Computed values

YInTeS (space group R3m) by r²SCAN+rVV10 => heat of formation -1.36 eV per atom
C6H12F6N2OSi (space group P2_1) by r²SCAN+rVV10 => heat of formation -1.10 eV per atom
Y7RuS5 (space group Cmc2_1) by r2SCAN => heat of formation -1.82 eV per atom
La3RuPd2 (space group P4/mmm) by r2SCAN => heat of formation -0.58 eV per atom
Y3US6 (space group P21/m) by r2SCAN => heat of formation -2.29 eV per atom
C2H7N (space group P2_1/c) by r²SCAN+rVV10 => heat of formation -0.21 eV per atom
IrZn7 (space group Fm-3m) by r2SCAN => heat of formation -0.12 eV per atom
LaCe2GeN5 (space group I4/mcm) by r2SCAN => heat of formation -1.31 eV per atom
Tl3Sm2TmSe6 (space group C2/m) by r²SCAN+rVV10 => heat of formation -1.60 eV per atom
LuPtAs (space group P6_3/mmc) by r2SCAN => heat of formation -1.26 eV per atom
NaInGa2Cl8 (space group P-3) by r²SCAN+rVV10 => heat of formation -1.50 eV per atom
MgThUO6 (space group P-31c) by r2SCAN => heat of formation -3.46 eV per atom
PbMgNiO4 (space group Imma) by r²SCAN+U => heat of formation -1.66 eV per atom
Mo2NiPt (space group Pmm2) by r2SCAN => heat of formation -0.15 eV per atom
Ta3RuRh2 (space group P4/mmm) by r2SCAN => heat of formation -0.42 eV per atom
Ge(BF4)2 (space group C2) by r²SCAN+rVV10 => heat of formation -2.81 eV per atom